Computed values

CaK2O12P4 (I-4) by r2SCAN => net moment 0.00 μB per atom
RbTlAu2I4 (I422) by r²SCAN+rVV10 => net moment 0.00 μB per atom
Sr2NH (R-3m) by r²SCANh => net moment 0.00 μB per atom
Mg6PtO8 (Pmmm) by r2SCAN => net moment 0.00 μB per atom
Cr2FeKO8 (C2/m) by r2SCAN => net moment 0.00 μB per atom
TlCaF3 (P4/nmm) by HSE06 => net moment 0.00 μB per atom
As2F12Hg3 (C2/m) by r²SCAN+D4 => net moment 0.00 μB per atom
BLi3O5Si (P1) by r2SCAN => net moment 0.00 μB per atom
MnHfO3 (R3c) by r²SCAN+U => net moment 0.00 μB per atom
Na3VO2(HIO6)·5H2O (P-1) by r²SCAN+rVV10 => net moment 0.00 μB per atom
K2CuOsO6 (I4/mmm) by r2SCAN => net moment 0.00 μB per atom
GaIn3P4 (P-43m) by r2SCAN => net moment 0.00 μB per atom
Lu2ScAu2 (P-3m1) by r2SCAN => net moment 0.00 μB per atom
La2MgSb4 (Pccm) by r2SCAN => net moment 0.00 μB per atom
MgMnSi2O6 (C2/c) by r²SCAN+U => net moment 0.00 μB per atom
Nd2AlO3N (I4mm) by r2SCAN (remark: 4f moments left out) => net moment 0.00 μB per atom
nickel(II) selenate (Cmcm) by PBE => net moment 0.00 μB per atom
NaCrTiO4 (P2/m) by r2SCAN => net moment 0.00 μB per atom
BaZnSb (P4/nmm) by r2SCAN => net moment 0.00 μB per atom
RbK2As7 (P1) by r²SCAN+rVV10 => net moment 0.00 μB per atom
CO2ScV (P3m1) by r²SCAN+rVV10 => net moment 0.00 μB per atom
AcGeSiZn2 (P4/nmm) by r²SCAN+rVV10 => net moment 0.00 μB per atom
Mg2BeSe3 (Imm2) by r2SCAN => net moment 0.00 μB per atom
BiSbSrZn (Pnma) by r2SCAN => net moment 0.00 μB per atom
Ca2La3Pb3 (P63/mcm) by r2SCAN => net moment 0.12 μB per atom
O4Pb5Te (P21/m) by PBE => net moment 0.00 μB per atom
Ca(BH4)2 (P-4m2) by r2SCAN => net moment 0.00 μB per atom
Ag3Fe4LaO12 (Im-3) by r2SCAN => net moment 0.00 μB per atom
Br2CGd3Te (I4122) by r²SCAN+rVV10 => net moment 3.12 μB per atom
Cl6Cs2InY (Fm-3m) by r2SCAN => net moment 0.00 μB per atom
As2FeSr2 (Ibam) by r²SCAN+rVV10 => net moment 0.00 μB per atom
HgIn4Na (Pmmm) by r2SCAN => net moment 0.00 μB per atom